DFT results

formula	system	functional	remark	nuclear quadrupole coupling constant C_Q of ¹⁷O [MHz]
InGaZnO4 in a low-density amorphous state at 5.24 g/cm³	O atom (bonded to 2 Ga and 1 Zn at 1.81 to 2.09 Å), defect-free, quenched sample 1	LAK on r²SCAN geometries	such values missed their lab check; a learned potential made the glass	4.92